Within DFT-LDA, trigonal Se is found to have a relative energy E_rel (reference: C2/m structure) of -78.49 meV per atom. Within GGA-PBEsol, perovskite CdSnO3 (remark: doubtful: it includes the strain energy of another functional's geometry) is found to have a relative energy E_rel (reference: C2/m structure) of -80.92 meV per atom. corundum-type Ga2O3 was studied in MACE-MPA-0+D3(BJ) (machine-learned potential), where its relative energy E_rel (reference: C2/m structure) equals 10.03 meV per atom. Within MACE-MPA-0 (machine-learned potential), Nb1 O2 in I41/amd is found to have a relative energy E_rel (reference: C2/m structure) of -26.09 meV per atom.